We ran PBE0-D3(BJ)//ωB97X-D3(BJ) on the gas-phase ion-pair formation e⁻ + LaCl2(OEt) → LaCl(OEt)⁺ + Cl⁻ + e⁻ (remark: not checked against measurements) and found that its thermochemical threshold energy at 0 K is 6.97 eV.
We ran r2SCAN+rVV10 on the band of the Si-O stretch of O bonded to Hf and Si (mixed with the symmetric N-C stretch of CH3 bonded to N; the lower in wavenumber of 2 such; one mode per cell) at the reacting site after the step Hf-O-H* + SiH(NMe2)3 → Hf-O-SiH(NMe2)2* + HNMe2 (earlier: HfCl4 binds at O-H and loses Cl as HCl, then H2O replaces the grafted group's Cl with OH, releasing HCl (three times)) on α-cristobalite SiO2(101) with 4.9 single silanols per nm² (1.6 nm² cell) (remark: the product may have lower forms) and found that its mean length of the stretching bonds is 1.622 Å, its Cartesian force constant between the bond's two atoms (along the bond) is 27.0 eV/Å² and its share of the named motion in the band is 55 %.
We ran r2SCAN+rVV10 on Hf0.75Zr0.25O2 (polar orthorhombic Pca2₁) doped with Mg on 6.25% of the cation sublattice and charge-balanced by vacancies on 3.12% of O sites (0 GPa, one Hf23Zr7Mg2O62 quasirandom supercell, spatially uniform +P to −P switching, cross-plane oxygen motion through Pbcm) and found that its mean travel of the anions relative to the cations is 0.741 Å and its effective charge of an anion over its travel is -2.00 e.
We ran HSE06 on S on O's site in monoclinic ZrO2 [P21/c] (charge +1, spin 1/2, on the O site with 3 Zr at a mean 2.09 Å, about C1 symmetry, nucleus: O with 4 Zr at 2.18 to 2.28 Å, 2.86 Å from the atom with the most spin) (remark: this charge is never the stable one) and found that its principal ¹⁷O hyperfine value (smallest in size) is -9.85 MHz, its principal ¹⁷O hyperfine value (middle in size) is -9.90 MHz, its principal ¹⁷O hyperfine value (largest in size) is -31.3 MHz and its core-polarization part of the isotropic ¹⁷O hyperfine coupling is 5.84 MHz.
We ran PBE0-D3(BJ)//ωB97X-D3(BJ) on gaseous Te(NH2)(NHtBu) (name: amido(tert-butylamido)tellurium) (remark: not checked against measurements) and found that its vertical ionization energy is 7.90 eV, its adiabatic electron affinity is 0.33 eV and its anion vertical detachment energy is 1.57 eV.
When an ordered monolayer of the carboxylic acid C13H26O2 (R-COOH → RCOO* + H*, R = dodecyl, H* on a surface anion) on pristine (110) face of RuO2 (2-molecule cell, 5.1 molecules/nm²) is calculated with r2SCAN+rVV10 on rev-vdW-DF2 geometries (remark: not checked against measurements; r2SCAN+rVV10's magnetism here may be an artefact), the work function of the uncoated surface is 5.60 eV.
We ran r²SCAN on a Zn atom (bonded to 4 O; 3.46 Å from the defect) at an O vacancy (charge 0; the missing O was bonded to 1 In and 2 Zn; nearest metals Zn at 1.7 Å, In at 1.8 Å, Zn at 2.3 Å, Zn at 3.4 Å and Zn at 3.5 Å) in indium zinc oxide (amorphous, 1 In per 1 Zn) (remark: not checked against measurements; a learned potential made the glass; the structure isn't a minimum in HSE06; with the core hole its sign may differ) and found that its initial-state Zn 1s binding-energy shift (relative to its element's mean in the defect-free film) is 0.38 eV and its initial-state Zn 1s binding-energy shift (relative to the same atom without the defect) is 0.06 eV.
When the dissociation of adsorbed N2O into adsorbed NO and N on the Ru(0001) surface precovered with 1.9 MeCp ligands per nm² (1.59 nm² of surface per periodic cell) is calculated with RPBE//rev-vdW-DF2 (remark: the clean surface's value is doubtful; the clean surface's cell may differ in width), the energy of the transition state less that on the clean surface, both relative to the gas is 0.02 eV.
We ran harmonic transition-state theory on rev-vdW-DF2 on H abstraction from CH3CH(CH3)OH* to give CH3CH(CH3)O* and H* on Mo(110) bearing 1.7 PhEt per nm² (1.75 nm² cell, PhEt: ethylbenzene) (remark: this method missed its lab check on clean surfaces' barriers; the search may have missed a lower arrangement of the layer; any barrier to entering the layer is left out; may be too fast, as any rise to the separated fragments isn't counted) and found that its log10 of the reaction probability per collision from the gas (300 °C, if the layer doesn't block it) is 0.0.
We ran r2SCAN+rVV10 + harmonic transition-state theory on rescaled r2SCAN geometries and vibrations on sulfur diffusing interstitially in cubic WN [Pm-3m, #221] (resting configuration: S substitutes for N and expels it, in S2 gas at 1 bar, ideal dilute solution without compound formation) (remark: not checked against measurements; the lowest interstitial has a host atom off its site, which may take a high barrier to reach; in the undisturbed crystal it would dissolve less, bind to vacancies more strongly and perhaps move faster; one saddle of the network is mostly a move of host atoms, with an assumed prefactor; a lower path may have been missed) and found that its log10 of the permeability in atoms/(m s) (100 °C) is -74.8, its log10 of the permeability in atoms/(m s) (400 °C) is -33.9 and its log10 of the permeability in atoms/(m s) (800 °C) is -14.8.
We ran TASK on r2SCAN+rVV10 geometries on 2H-WSe2:Fe (P63/mmc, [Fe] = 6.7×10²⁰ cm⁻³, 4.17% of W sites) (bulk layered compound, periodically repeated neutral dopant, undoped r2SCAN+rVV10 lattice parameters, site symmetry -6m2, scalar-relativistic) (remark: not checked against measurements; another form is close in energy, and other methods may prefer it) and found that its band velocity relative to the undoped band's (corrected for the array's band folding, conduction band, at the level that one electron per dopant would reach) is 0.93, its spectral weight kept by the unfolded band (conduction band, at the level that one electron per dopant would reach) is 78 %, its share of the band on Fe (conduction band, at the level that one electron per dopant would reach) is 11 % and its share of the band on the replaced atom before doping (conduction band, at the level that one electron per dopant would reach) is 3.2 %.
We ran PBEsol on HSE06 geometries on Cd_Al in alpha-Al2O3 [R-3c, #167] (charge +1, spin 1, about C3 symmetry, nucleus: Al with 6 O at 1.85 to 1.98 Å, 1.88 Å from the atom with the most spin, mean of 3 alike) and found that its quadrupole coupling eQVzz/h of ²⁷Al is 1.74 MHz and its net spin on the atom (in its Voronoi cell) is 0.000 electrons.